First-principles data

[r²SCAN+rVV10] one Re atom on a substrate-free 1T-SnS2 single layer with an isolated S vacancy in the upper atomic plane of S, deposited from above, final relaxed position: net Bader charge of Re = 0.49 e, local magnetic moment on the Re atom from Hirshfeld partitioning = 2.25 μB, total spin moment of the cell = 3 μB, shortest Re-S distance = 2.32 Å, shortest Re-Sn distance = 2.61 Å
[r²SCAN+rVV10] one Re atom on free-standing monolayer 1T-PtSe2 with two Se vacancies, one in each face and as close as they can be, where it lands: net Bader charge of Re = 0.68 e, local magnetic moment on the Re atom from Hirshfeld partitioning = 2.82 μB, total spin moment of the cell = 3 μB, shortest Re-Pt distance = 2.48 Å
[DFT (r2SCAN)] OsAl (Pm-3m, cubic), Re_Al: Re Bader charge = 0.51 e, Re site moment, m(Re) = 0 μB, relaxation volume ΔV_rel = 2.9 Å3, minimum Re-Os distance = 2.60 Å, minimum Re-Al distance = 3.02 Å
[DFT (r2SCAN)] RhSi (Pnma, orthorhombic), vacancy-mediated Re diffusion, at a Rh lattice site with a paired Rh vacancy, cell axes ordered b < a < c: QTAIM (Bader) net atomic charge of Re at the saddle point = -0.74 e, local magnetic moment on Re in the transition state = 0 μB, relaxation volume ΔV_rel at the transition state = 1.0 Å3, minimum Re-Si distance at the transition state = 2.22 Å, minimum Re-Rh distance at the transition state = 2.85 Å
[DFT (r2SCAN)] Mo3Si (Pm-3n, cubic), Re_Mo: Re Bader charge = -0.55 e, Re site moment, m(Re) = 0 μB, relaxation volume ΔV_rel = -0.8 Å3, minimum Re-Mo distance = 2.46 Å, minimum Re-Si distance = 2.72 Å
[DFT (r2SCAN)] RhAl (Pm-3m, cubic), Re_Al: Re Bader charge = 0.19 e, Re site moment, m(Re) = 1.58 μB, relaxation volume ΔV_rel = 5.5 Å3, minimum Re-Rh distance = 2.62 Å, minimum Re-Al distance = 2.96 Å